DFT results

Formula	Case	Functional	Remark	Result
fragmentation of surface-bound Ru(cyclo[CCHCHCHCHCH])(chd) into Ru(chd) and cyclo[CCHCHCHCHCH] adsorbates on ruthenium (101̄5)	chd: 1,3-cyclohexadiene	harmonic transition-state theory on rev-vdW-DF2	this method missed its lab check on barriers; an adsorbate's ring lies on the surface, and has nearly left its metal	log10 of the forward rate constant in s⁻¹ at 200 °C -2.5; log10 of the forward rate constant in s⁻¹ at 300 °C 0.2; log10 of the forward rate constant in s⁻¹ at 400 °C 2.1
CH₂CHCC(ads) → CHCHCC(ads) + H(ads) on the Rh(100) surface	-	harmonic transition-state theory on r²SCAN+rVV10//rev-vdW-DF2	the same calculation in rev-vdW-DF2 missed its lab check on barriers	log10 of the forward rate constant in s⁻¹ at 200 °C 10.1; log10 of the forward rate constant in s⁻¹ at 300 °C 10.6; log10 of the forward rate constant in s⁻¹ at 400 °C 11.0; log₁₀(k_−1/s⁻¹), reverse step, per site with θ = 1 for each reacting adsorbate, T = 300 °C 8.3
the reaction CH3CH2OH* → CH2CH2OH* + H* on Ir(111) precovered with 1.9 (EtCp) per nm²	1.61 nm² cell	harmonic transition-state theory on RPBE//rev-vdW-DF2	-	log10 of the forward rate constant in s⁻¹ at 200 °C -2.9; log10 of the forward rate constant in s⁻¹ at 300 °C -0.5; log10 of the forward rate constant in s⁻¹ at 400 °C 1.2; log₁₀(k_−1/s⁻¹), reverse step, per site with θ = 1 for each reacting adsorbate, T = 300 °C 2.9
CH₃CH(CH₃)OH* → CH₃CH(CH₃)O* + H* on Mo(110) already carrying 2.9 × 10¹⁴ (CH₃)₃CN/cm²	1.75 nm² surface supercell	harmonic transition-state theory on r²SCAN+rVV10//rev-vdW-DF2	the same calculation in rev-vdW-DF2 missed its lab check on clean surfaces' barriers; may be too fast, as any rise to the separated fragments isn't counted	log10 of the forward rate constant in s⁻¹ at 200 °C 12.0; log10 of the forward rate constant in s⁻¹ at 300 °C 12.1; log10 of the forward rate constant in s⁻¹ at 400 °C 12.1